- bare monoclinic HfO2(-111), surface Hf atom (bonded to 6 O, and to Cl of the adsorbate; 0.9 Å below the adsorbate-free surface's top heavy atom) beside the adsorbed product of the step SiMe3Cl → SiMe3* + Cl*, coverage 0.76 per nm²: r2SCAN ΔSCF on r2SCAN+rVV10 geometries (remark: its lab check passed, but had no case like this; its calibration, in a metal, may not carry over; the product may have lower forms; less sure for a transition metal in a compound) core-level Hf 4f7/2 binding energy (from the vacuum level of the adsorbate-free surface, calibrated to one measured line) 21.74 eV